Simulation summary

| crystal | case | method | remark | result |
|---|---|---|---|---|
| interstitial H in a-InGaZnO4 cooled at a rate of 270 K ps⁻¹ | number of atoms: 168, sample index: 7 | HISS | a learned potential made the glass; the activation energy is too high, to judge by measurements | long-range migration barrier from the lowest-energy site, charge state +1 1.55 eV |
| oxygen vacancy in amorphous Ga–Zn–O (Ga:Zn = 1:5) | number of atoms: 150, sample index: 3 | DD-PBE0 | a learned potential made the glass; not checked against measurements | long-range migration barrier from the lowest-energy site, charge state +2 1.69 eV |
| interstitial H in amorphous Ga-Zn-O with an Ga/Zn atomic ratio of 5/1 | sample-averaged | HSE06 | a learned potential made the glass; the activation energy is too high, to judge by measurements | long-range migration barrier from the lowest-energy site, charge state +1 1.40 eV |
| oxygen vacancy in amorphous In–Ga–Zn–O (In:Ga:Zn = 2:1:1) | number of atoms: 171, sample index: 7 | HSE06 | a learned potential made the glass; not checked against measurements; corrected for the glass's own relaxation | long-range migration barrier from the lowest-energy site, charge state +2 1.26 eV |